With r²SCAN, we obtain for the (10-17) face of CuCo$_{3}$Sc$_{2}$ in R-3m, no. 166 a surface energy of 1.99 J/m2. With Boltzmann equation in r2SCAN+rVV10, with Se's mass set to 29.3, we obtain for 1T-hafnium diselenide (temperature: 300, mass of: Se, mass: 29.3) a share of the lattice thermal conductivity that is tunnelling between modes at 300 K by the Boltzmann equation in r2SCAN, with one element's mass changed of 0.81 %, a share of the heat-carrying phonons' scattering that is by four-phonon collisions at 300 K by the Boltzmann equation in r2SCAN, with one element's mass changed of 7.1 %, a free path beyond which half of the heat is carried at 300 K by the Boltzmann equation in r2SCAN, with one element's mass changed of 90.1 nm, a lattice thermal conductivity along a at 300 K by the Boltzmann equation in r2SCAN, with one element's mass changed of 16.37 W/(m K), a lattice thermal conductivity along b at 300 K by the Boltzmann equation in r2SCAN, with one element's mass changed of 16.37 W/(m K) and a lattice thermal conductivity along c at 300 K by the Boltzmann equation in r2SCAN, with one element's mass changed of 2.67 W/(m K). Calculations on La4GeS3 in I4/mmm with anisotropic Eliashberg theory in r2SCAN yield a superconducting temperature by anisotropic Eliashberg theory in r2SCAN, with any correction for spin-orbit coupling of 0.0 K. With r2SCAN+rVV10, we obtain for ordered Mg$_{0.5}$Cd$_{0.5}$BeSe$_{2}$ in I-42m, no. 121 a lattice thermal conductivity along a at 300 K by the Boltzmann equation in r2SCAN of 10.09 W/(m K), a lattice thermal conductivity along b at 300 K by the Boltzmann equation in r2SCAN of 10.09 W/(m K), a lattice thermal conductivity along c at 300 K by the Boltzmann equation in r2SCAN of 7.30 W/(m K), a free path beyond which half of the heat is carried at 300 K by the Boltzmann equation in r2SCAN of 135.7 nm, a mean lattice thermal conductivity with one isotope of each element at 300 K by the Boltzmann equation in r2SCAN of 9.58 W/(m K) and a share of the heat-carrying phonons' scattering that is by four-phonon collisions at 300 K by the Boltzmann equation in r2SCAN of 9.0 %. With r²SCAN, we obtain for CoFe$_{6}$ in R-3m, no. 166 a largest atomic moment of 2.88 μB, a magnetisation of 2.53 T, a size of the spin polarisation at Fermi level of 59 % and a lead of parallel spins over the best other order of 159 meV per magnetic atom. With PBEsol, we obtain for the (103) face of RuTa$_{2}$ in I4/mmm, no. 139 a surface energy of 2.57 J/m2. With r²SCAN, we obtain for the (0001) face of Nb$_{3}$FeSe$_{6}$ in P6$_{3}$22, no. 182 a work function of 4.29 eV. Calculations on GaHfCu$_{2}$ in Fm-3m, no. 225 with r²SCAN yield a spin polarisation of the current, negative for the minority spin of 0.00 %, a lowest plasma frequency of any direction of 5.97 eV, a highest plasma frequency of any direction of 5.97 eV, a resistivity times mean free path of 11.9 10⁻¹⁶ Ω m², a resistivity times mean free path, along the best axis of 11.9 10⁻¹⁶ Ω m² and a resistivity times mean free path, along the worst axis of 11.9 10⁻¹⁶ Ω m². With AMSET without the carriers' screening of phonons (r2SCAN's bands fitted to HSE06's, with spin-orbit coupling), we obtain for ordered SrSe$_{0.25}$S$_{0.75}$ in C2/m, no. 12 a mobility of holes at 600 K by AMSET of 4 cm²/(V s), a peak power factor with holes at 600 K by AMSET of 3.2 μW/(cm K²), a Seebeck coefficient with 10¹⁹ holes per cm³ at 600 K by AMSET of 410 μV/K, a peak figure of merit with holes at 600 K for an assumed lattice of 0.16, a mobility of holes at 600 K by AMSET along the second-best axis of 3 cm²/(V s) and a rate at which polar phonons scatter holes in the pure crystal at 600 K of 451.4 per ps. Calculations on Ce2Si2O7 in P21/c with r²SCAN yield a density of 4.80 g/cm³, an energy above competing phases of 6 meV/atom and a cohesive energy of 6.82 eV/atom. When it is measured, the density is 4.84 g/cm³ (type G (pseudo-orthorhombic, P21/n), powder, X-ray density). With r2SCAN, from the Fermi surface, we obtain for Heusler SnAg$_{2}$Li in Fm-3m, no. 225 a mean plasma frequency of 7.25 eV. With r2SCAN+U+rVV10, we obtain for MoYO$_{3}$ in Pnma, no. 62 (remark: without scattering by spins) a lattice thermal conductivity along a at 300 K by the Boltzmann equation in r2SCAN+U of 2.46 W/(m K), a lattice thermal conductivity along b at 300 K by the Boltzmann equation in r2SCAN+U of 2.24 W/(m K), a lattice thermal conductivity along c at 300 K by the Boltzmann equation in r2SCAN+U of 1.88 W/(m K), a mean lattice thermal conductivity with one isotope of each element at 300 K by the Boltzmann equation in r2SCAN+U of 2.22 W/(m K) and a lattice thermal conductivity in its best direction at 300 K by the Boltzmann equation in r2SCAN+U of 2.46 W/(m K). Calculations on the (110) face of HfTe$_{4}$ in P4/mcc, no. 124 with r²SCAN yield a work function of 4.54 eV. Calculations on LaZnC in C2/m with r²SCAN yield a formation energy of -0.34 eV/atom. With r²SCAN, we obtain for Pd$_{3}$Ca$_{2}$Ge in R-3m, no. 166 a shear modulus of 36 GPa and a Young's modulus of 97 GPa. Calculations on KAsTeO$_{6}$ in P312, no. 149 with r²SCAN yield an electronic permittivity by r2SCAN of 2.94. With r²SCAN, we obtain for Ta$_{3}$ZrC$_{4}$ in I4/mmm, no. 139 a root-mean-square Fermi velocity of 8.55 10⁵ m/s, a plasma frequency along a of 7.33 eV, a plasma frequency along b of 7.33 eV and a plasma frequency along c of 6.15 eV. With r²SCAN, we obtain for the (116) face of MnMo$_{5}$ in P4/mmm, no. 123 a work function of 4.09 eV. Calculations on Ga$_{2}$Au$_{2}$Sr in P4/nmm, no. 129 with r²SCAN yield a volume of 21.4 Å³/atom. With r²SCAN, we obtain for Nb$_{3}$Li$_{3}$TeO$_{12}$ in R3, no. 146 (remark: without LO-TO splitting) a highest zone-center phonon of 908 cm-1. With HSE06, we obtain for TiCa$_{4}$N$_{4}$ in P-1, no. 2 a lattice thermal conductivity along a at 300 K by the Boltzmann equation in HSE06 of 4.95 W/(m K), a lattice thermal conductivity along b at 300 K by the Boltzmann equation in HSE06 of 4.49 W/(m K), a lattice thermal conductivity along c at 300 K by the Boltzmann equation in HSE06 of 4.31 W/(m K), a free path beyond which half of the heat is carried at 300 K by the Boltzmann equation in HSE06 of 23.4 nm, a mean lattice thermal conductivity with one isotope of each element at 300 K by the Boltzmann equation in HSE06 of 4.71 W/(m K) and a share of the heat-carrying phonons' scattering that is by four-phonon collisions at 300 K by the Boltzmann equation in HSE06 of 8.0 %. With r2SCAN, with independent particles, we obtain for Al$_{2}$Co$_{3}$B$_{2}$ in Cmmm, no. 65 (gap: HSE06, wavelength: 248, period: 100, width: 30, height: 200) a film's refractive index n at 248 nm of 2.74 and a film's extinction coefficient k at 248 nm of 1.78. With r²SCAN, we obtain for LaRbS₂(101̄4) in R3̄m an ionization potential of 4.75 eV. Calculations on SrCa3La2Sb2O12 in P1 with r2SCANh yield a volume of 13.8 Å³/atom. Calculations on the (001) face of In$_{3}$CuP$_{2}$Te$_{2}$ in P-4m2, no. 115 with r²SCAN (remark: may be polar) yield a surface energy of 0.88 J/m2. Calculations on CdMg$_{2}$Se$_{3}$ in Cc, no. 9 (temperature: 300, mass of: Cd, mass: 65.4) with Boltzmann equation in r2SCAN, with Cd's mass set to 65.4 yield a mean lattice thermal conductivity at 300 K by the Boltzmann equation in r2SCAN, with one element's mass changed of 8.34 W/(m K), a lattice thermal conductivity in its best direction at 300 K by the Boltzmann equation in r2SCAN, with one element's mass changed of 8.99 W/(m K), a lattice thermal conductivity in its worst direction at 300 K by the Boltzmann equation in r2SCAN, with one element's mass changed of 7.99 W/(m K), a ratio of the best direction's lattice thermal conductivity to the worst's at 300 K by the Boltzmann equation in r2SCAN, with one element's mass changed of 1.12, a mean lattice thermal conductivity with one isotope of each element at 300 K by the Boltzmann equation in r2SCAN, with one element's mass changed of 8.59 W/(m K) and a mean width of the phonons, as a share of their frequency, at 300 K by the Boltzmann equation in r2SCAN, with one element's mass changed of 0.90 %. Calculations on MgF2 in Pbcn with derived from first-order quasi-harmonic phonons in HSE06 (with r2SCAN's k-mesh correction) yield a mismatch between 17 × 10⁻⁶/K and the mean linear thermal expansion at 300 K by HSE06 of 4.96 10⁻⁶/K. With HSE06, we obtain for PdBaS$_{2}$ in Cmcm, no. 63 a volume of 25.9 Å³/atom. Calculations on Sc$_{4}$P$_{3}$S in Cmmm, no. 65 with r²SCAN yield a formation energy of -1.85 eV/atom. With r²SCAN, we obtain for the (012) face of NiCoLa$_{4}$ in P2$_{1}$/m, no. 11 (no spin) a surface energy of 0.75 J/m2. With r2SCAN+U, with HSE06's ε∞, we obtain for VPbO$_{3}$ in P4mm, no. 99 a highest vibration at Γ, with the longitudinal shift of 979 cm⁻¹ and a largest principal refractive index of 2.29. With r2SCAN+rVV10, we obtain for Sc$_{2}$GeTe$_{4}$ in P2/m, no. 10 a theoretical least direct gap of 0.66 eV.